First-principles data

## NH2 on a GaAs(100)-(2×2) surface terminated by As-S heterodimers, coverage 0.78 per nm², intact
r2SCAN+rVV10 results
remark: a bond of the surface opens
slab deformation energy: 1.11 eV
adsorbate deformation energy: 0.04 eV
interaction energy of adsorbate and substrate frozen in their adsorbed geometries: -2.96 eV
nonlocal correlation contribution to the adsorption energy (dispersion): -0.11 eV
change in zero-point vibrational energy on adsorption: 0.17 eV
highest harmonic wavenumber of the adsorbate: 3605 1/cm

## ferroelectric orthorhombic HfO2, carbon–scandium complex (C_O–Sc_Hf), charge 0, spin 1/2, on the O site with 3 Hf at a mean 2.10 Å, about C1 symmetry, nucleus: Hf with 7 O at 2.03 to 2.25 Å, 4.64 Å from the atom with the most spin
DD-PBE0 on HSE06 geometries results
remark: this charge is never the stable one; the electron may be partly the host's own
Voronoi atomic spin population ρ: 0.004 electrons

## a-HfO2 on a-InGa3Zn2O8, O atom (bonded to 1 Ga at 1.82 Å and 2 Zn at 1.84 to 1.93 Å; 4.4 Å from the defect's centre; 1.3 Å into the amorphous InGa3Zn2O8 from the interface) at an O vacancy with added N (charge -1; 1.0 Å into the amorphous HfO2 from the interface) in a stack
HSE06 ΔSCF results
remark: atoms' shifts narrowly missed their lab check; one small model of the interface
EB(O 1s, with defect) − EB(O 1s, same atom without defect): -0.13 eV

## Ge dangling bond (backed by two Ge and one Si) with added OH near the interface of SiO2 on relaxed Si0.25Ge0.75(001), 0.5 Å into the Si0.25Ge0.75 from interface 2
DFT-HSE06 results
remark: one site in one model; one charge is only metastable; a lower structure may be missing; the passivant doesn't stay bonded at the defect; the defect moves or rebonds away from this site; its rebonding leaves an atom further out short of a bond; this method missed its lab check
ε(0/-2) − E_VBM, Si0.25Ge0.75: 1.06 eV

## reaction (Cp)* → CHCHCHCHCH* on Co/Si-terminated CoSi2(110)
RPBE//rev-vdW-DF2 results
remark: not checked against measurements
surface reaction energy ΔE, each adsorbate in its own cell: -0.03 eV

## Mg-Si co-doped h-BN-like Al0.67Sc0.33N (4.17% Mg, 4.17% Si of cation sites), constrained to be planar, stress-free, one quasi-random Al28Sc16Si2Mg2N48 cell
DFT (LDA) results
remark: not checked against measurements
energy relative to the wurtzite phase: 29.2 meV per formula unit

## the reaction CH3OH* → CH3* + OH* on Rh(211) precovered with 1.7 (Cp) per nm², 1.78 nm² cell
harmonic transition-state theory on rev-vdW-DF2 results
remark: this method missed its lab check on clean surfaces' barriers; the layer rearranges into a higher form than its reference, and a lower one may exist; the search may have missed a lower arrangement of the layer
log10 k_fwd (s⁻¹) at 200 °C: -3.0
log10 k_fwd (s⁻¹) at 300 °C: -0.2
log10 k_fwd (s⁻¹) at 400 °C: 1.8
log10 of the backward rate constant in site⁻¹ s⁻¹ at 300 °C and unit coverages: -9.2
log10 of the unblocked reaction probability per gas-surface encounter at 300 °C (no blocking by the layer): -10.7

## HfZrO4 (Pc), scandium–vacancy complex (Sc_Hf–V_O), polar orthorhombic phase, Hf and Zr in alternate (001) planes, charge 0, spin 1/2, on the O site with 2 Hf and 1 Zr at a mean 2.11 Å, about C1 symmetry, nucleus: Zr with 7 O at 2.04 to 2.28 Å, 3.54 Å from the atom with the most spin
r2SCAN on HSE06 geometries results
remark: the isotropic part is numerically unsure by about 3 MHz; the isotropic part lacks core polarization; in a test radical the isotropic part was over 25% off the all-electron value
isotropic component of the ⁹¹Zr hyperfine tensor: -10.6 MHz

## B4 zinc oxide, technetium incorporated on the zinc sublattice, charge +3, spin 1, about C3v symmetry, nucleus: Zn with 4 O at 1.90 to 2.24 Å, 3.11 Å from the atom with the most spin, mean of 3 alike
DFT-HSE06 results
quadrupole coupling constant of ⁶⁷Zn: 45.6 MHz
EFG asymmetry parameter η: 0.25
Voronoi atomic spin population ρ: 0.008 electrons
s-orbital spin population in the atom's PAW sphere: 0.003 electrons
spin-up minus spin-down p occupation in the atom's PAW sphere: 0.003 electrons
atomic d spin population ρd (PAW sphere): 0.002 electrons

## H-covered Ru(10-10) at a coverage of 13.1 H atoms/nm², starting from the clean surface, reaction H(g) → H(surface), 0.92 nm² cell
RPBE//r2SCAN+rVV10 results
remark: r2SCAN+rVV10 missed its lab check; r2SCAN+rVV10's magnetism here may be an artefact
avg. reaction energy, zero to current coverage: -2.68 eV

## reaction Ru(dmbd)(CO)3* → Ru(CH3C(CH2)C(CH2)CH2)(CO)3* + H* on Al-terminated RuAl(100) precovered with 1.2 dmbd per nm², 1.61 nm² cell, dmbd: 2,3-dimethylbutadiene
rev-vdW-DF2 results
remark: this method missed its lab check on clean surfaces' barriers; the barrier may be far too high, as the path may not begin at the reactant's lowest pose
forward activation barrier from the adsorbed reactant: 1.57 eV

## the aqueous cleavage of the Zr-O bond of Zr(OH)3-OZr(OH)3 (a cluster model of ZrO2) by HF2⁻, 6 further explicit waters, etchant at 1 mol/L, a path on which the metal first binds the new group
r2SCAN-D4/SMD//B3LYP-D4 results
remark: this method missed its lab check; includes the metal's uptake of water; the metal may hold too few waters; forms with a further bridge, which can be much lower, were left out
ΔG(separated reactants → product complex) at 25 °C: -127.9 kJ mol⁻¹

## polar orthorhombic (Pca21) Hf0.5Zr0.5O2 with La on 6.25% of the cation sites and Ta on 6.25% of the cation sites, (001) film at 0% biaxial strain, one quasi-random Hf14Zr14La2Ta2O64 cell, lowest unconstrained path found for polarization reversal in 32 formula units
DFT-PBEsol results
remark: not checked against measurements; its saddle is one of uniform reversal
ΔEsw (switching barrier): 30.4 meV per formula unit

## a-Sn-Zn-O (Sn:Zn = 1:2) containing an H_i defect, 154-atom sample no. 2
HSE06 (relaxed in HSE06) + transition-state theory with r2SCAN prefactors results
remark: a learned potential made the glass; the activation energy is too high, to judge by measurements on In-Ga-Zn oxides
trap-limited defect diffusivity at 100 °C as log10(D in cm²/s), EF at the CBM, trapping in charge state -1: -16.0
trap-limited defect diffusivity at 200 °C as log10(D in cm²/s), EF at the CBM, trapping in charge state -1: -12.6
trap-limited defect diffusivity at 300 °C as log10(D in cm²/s), EF at the CBM, trapping in charge state -1: -10.4
trap-limited defect diffusivity at 400 °C as log10(D in cm²/s), EF at the CBM, trapping in charge state -1: -8.9

## luzonite Ga3AlAs4, rhodium incorporated on the aluminum sublattice (Rh_Al), an ordered alloy, with the pure elements as reservoirs
rev-vdW-DF2 with HSE06 band edges results
remark: a lower state may be missing; not checked against measurements
formation energy with the Fermi level at midgap: 2.21 eV
most stable charge state with the Fermi level at midgap: 0.00 e

## α-quartz SiO2 (P3221), Al on Si's site next to interstitial Na, charge +1, spin 1/2, about C1 symmetry, nucleus: Si with 4 O at 1.60 to 1.62 Å, 3.57 Å from the atom with the most spin
DD-PBE0 on HSE06 geometries results
remark: HSE06, which gave the structure, may spread the hole too far
Voronoi atomic spin population ρ: -0.001 electrons

## zinc-blende CdTe (F-43m), Mo on Cd's site
r2SCAN+rVV10 results
remark: the spin is unsure; this charge state isn't settled
local magnetic moment on the Mo atom in charge state +2, within its PAW sphere: 1.77 Bohr magnetons
local magnetic moment on the Mo atom in charge state +1, within its PAW sphere: 2.49 Bohr magnetons

## cyclo[CCH2CH2CCHCH2CHCH]_ad + O_ad → cyclo[CCCH2CH2CCHCH2CH]_ad + OH_ad on the (100) surface of Ir
harmonic transition-state theory on optB88-vdW//rev-vdW-DF2 results
remark: the same calculation in rev-vdW-DF2 missed its lab check on barriers
log₁₀(k1/s⁻¹), forward step, per site with θ = 1 for each adsorbed reactant, T = 200 °C: 5.5
log₁₀(k1/s⁻¹), forward step, per site with θ = 1 for each adsorbed reactant, T = 300 °C: 6.9
log₁₀(k1/s⁻¹), forward step, per site with θ = 1 for each adsorbed reactant, T = 400 °C: 7.9
log10 of the backward rate constant in site⁻¹ s⁻¹ at 300 °C and unit coverages: 2.6

## β-Si3N4 (P63/m), Hg on Si's site, charge -3, spin 1/2, about Cs symmetry, nucleus: N with 3 Si at 1.74 to 1.76 Å, 3.15 Å from the atom with the most spin
DFT-HSE06 results
remark: this charge is never the stable one
¹⁴N isotropic hyperfine coupling constant: 6.32 MHz
axial part b of the ¹⁴N hyperfine interaction (A∥ = a_iso + 2b): 2.05 MHz
¹⁴N NQCC: -2.50 MHz
EFG asymmetry parameter η: 0.02
Voronoi atomic spin population ρ: 0.052 electrons
s-orbital spin population in the atom's PAW sphere: 0.002 electrons

## hydroxylated anatase TiO2 (001) facet with 4.7 singly coordinated OH groups per nm², surface Ti atom (bonded to 6 O; 1.5 Å below the adsorbate-free surface's top heavy atom) beside intact adsorbed trisilylamine, coverage 0.78 per nm²
PBEsol ΔSCF on r2SCAN+rVV10 geometries results
remark: its lab check passed, but had no case like this; the real surface's full reconstruction is left out; its calibration, in a metal, may not carry over; less sure, as electrons probably drifted into a level that the hole pulls down; less sure for a transition metal in a compound
EB(Ti 2p3/2) (adsorbate-free surface E_vac = 0, calibrated to one experimental line): 462.86 eV

## α-Al2O3(0001) fluorinated to 5.1 terminal F and 5.1 bridging F per nm², etch step *AlF2 + *O + HF(g) + H2O(g) → *AlF2-F + *O-H + H2O(g) (HF splitting its H-F bond over AlF2 and O, with H2O as the proton's relay), 1.37 nm² cell
rev-vdW-DF2//r2SCAN+rVV10 results
remark: not checked against measurements; a better way to the gas may need less; other bonds change too; the product isn't quite the equation's
desorption energy of the gas-phase product: 1.09 eV

## solid Ru(GeCl3)2(CO)4, molecular crystal, space group P21/c, 2 formula units per primitive cell
r2SCAN-D4//rev-vdW-DF2 results
remark: the same calculation in rev-vdW-DF2 missed its lab check on differences between like compounds; melting and decomposition are ignored; this method overstates metal-organics' vapor pressures, on average over tenfold; a very soft mode may overstate the entropy and pressure
log10 of the 25 °C saturation vapor pressure in Pa: -0.2
log10 of the 50 °C saturation vapor pressure in Pa: 1.2
log10 of the 100 °C saturation vapor pressure in Pa: 3.4
log10 of the 150 °C saturation vapor pressure in Pa: 5.1
sublimation temperature T_sub at a vapour pressure of 1 mmHg: 342 K

## interstitial H near the interface of Al2O3 on In0.5Ga0.5As(110), 0.2 Å into the amorphous Al2O3 from interface 2, the lower (110) face of In0.5Ga0.5As against Al2O3, bonded to 1 As at charge +1, bonded to 1 Al + 1 Ga at charge -1
TASK results
remark: one site in one model; shallow levels aren't counted; includes a wider rearrangement of the stack
stable defect charge at EF − EV = 0, with EV that of In0.5Ga0.5As: 1 e
lowest-energy charge state with the Fermi level at the In0.5Ga0.5As CBM: -1 e

## a-In–Ga–Zn–O with cation ratio In:Ga:Zn = 2:3:1, O atom (bonded to 1 In and 2 Ga at 1.86 to 2.11 Å), defect-free, quenched sample 7
HSE06 on r2SCAN geometries results
remark: such values missed their lab check; a learned potential made the glass
¹⁷O quadrupole coupling constant (C_Q): 4.23 MHz